First-principles data

Compound	Space group	System	Theory	Remark	Surface energy per unit area [J m⁻²]
MgAl2GeAs4	I-42m	(211) surface	r2SCAN	-	0.86
TbIr2P	P21/c	(013) surface	r2SCAN	-	1.68
Ca2MgMoO6	R3	(0001) surface	r2SCAN	-	1.16
Nb4Co3NiSn4	P-43m	(221) surface, without spin polarization	r2SCAN	-	1.98
beta-calcium tetraborate	-	(010) surface	r2SCAN	-	0.95
Cd21PtSe22	P-1	(110) surface	r2SCAN	perhaps lowered by a distortion	0.43
tetragonal TlF	P4/nmm	(103) surface	r2SCAN	-	0.12
ordered Mg0.8Zn0.2O	I4/m	(001) surface	r²SCAN+rVV10	-	1.22